First-principles data

formula, symmetry, case, functional, remark, result
Na1 Ni2 Sn1 Te2, P6₃/mmc, -, DFT (r2SCAN), -, K0 55 GPa
Ge18 Hf17, P2₁, -, DFT (r2SCAN), -, crystallographic density Dx 11.09 g/cc; signed distance to the hull of all other phases (positive above) 37 meV atom⁻¹; atomisation energy per atom 5.72 eV per atom; total density of states (TDOS) at EF 0.32 per eV per atom
Ga2 Ni6 Rh1 Zn3(001) surface, P1, -, RPBE, -, RPBE adsorption energy of C 2.65 eV
Ga8 O28 Ti7 W1, P1, -, hybrid DFT (HSE06), the magnetic order is undecided, maximum local moment m_max 0.69 μ_B; μ0M 0.04 T
Hf1 Ni3, I4/mmm, -, DFT (r2SCAN), -, degree of current spin polarization (negative when minority-spin dominated) 0.00 %; min. plasma freq. over all directions 1.45 eV; plasma frequency maximized over polarization directions 3.81 eV; resistivity scaling figure of merit ρ0 × λ 21.9 10⁻¹⁶ Ω m²; ρ0λ along the optimal transport axis 15.9 10⁻¹⁶ Ω m²; ρλ along the worst axis 87.6 10⁻¹⁶ Ω m²
ZnSiP2, Pna21, -, derived from a search for surface states (r2SCAN), may differ on a face or cut of like energy, "semi-local surface gap normalised to the bulk value, Eg,surf/Eg,bulk 79 %"
Ba2 Eu1 Zn2(010) surface, Cmcm, -, DFT (r2SCAN), -, ΔE_ads of undissociated N₂ at the r²SCAN level -1.40 eV
Ga2SeS, P63mc, -, r2SCAN+rVV10, -, modulus of rigidity (G) 21 GPa; elastic modulus (E) 52 GPa
As1 B2 P1, Pca2₁, hydrogen at an interstitial site (Hᵢ), r2SCAN+rVV10, -, relaxation volume of one H interstitial 7.8 Å3; M_tot(host cell + one H atom) − M_tot(host cell) 0.99 μ_B
Ag16 Cd7 I2 Mn2 S6 Sn7 Te24, Cm, -, DFT (r2SCAN), -, crystallographic density Dx 5.65 g/cc; signed distance to the hull of all other phases (positive above) 57 meV atom⁻¹; atomisation energy per atom 2.76 eV per atom
Al4 Hg1, R3̄m, -, DFT (r2SCAN), -, formation energy from the elements 0.1 eV per atom
F2 Ga6 O10 Sn1, C2/m, -, G0W0 from r2SCAN, -, calculated fundamental band gap from G₀W₀ 4.53 eV
Ge3 S4 Sc7, I4/mmm, -, DFT (r2SCAN), -, mean atomic volume 19 Å^3/atom
LaGdO3, Pnma, -, DFT (r2SCAN), -, formation energy from the elements -3.7 eV per atom
Cl2 K2 O14 Sr4 Ti5(100) surface, Fmm2, -, r2SCAN+rVV10, -, surface energy 0.2 J/m^2
K1 N4 Ti3, P6₃/mmc, -, DFT (r2SCAN), -, magnetization M 0.0 μB per atom
Ca2 O7 Ta2(211) surface, Fd3̄m, against: GaAs, "HSE06, as a correction to r2SCAN", a learned potential puts a cut that couldn't be used 0.17 J/m² lower, HSE06 ionization potential 5.71 eV; electron affinity χ calculated with HSE06 1.93 eV
B6 Mg1 Ta2, P6/mmm, -, DFT (r2SCAN), -, K0 234 GPa
C1 S14, R3̄m, -, r2SCAN+rVV10, -, crystallographic density Dx 2.01 g/cc; signed distance to the hull of all other phases (positive above) 65 meV atom⁻¹; atomisation energy per atom 3.32 eV per atom
Ba1 Bi1 Tc3 Zr4, P4/nmm, -, DFT (PBEsol), -, K0 66 GPa
Au8 Ba3 Pt7, P6̄2m, "neutral vacant platinum site (Va_Pt), μ_Pt at the Pt-rich limit", DFT (r2SCAN), -, energy of formation 0.1 eV
ordered BeSiSb₀.₅As₁.₅(211) surface, C2, -, DFT (r2SCAN), may be polar, surface energy 1.0 J/m^2
ordered Cd₀.₈Zn₀.₂O, I4/m, -, r2SCAN+rVV10, -, formation energy from the elements -1.3 eV per atom
Tm2RhGe2, C2/m, -, DFT (r2SCAN), -, formation energy from the elements -1.0 eV per atom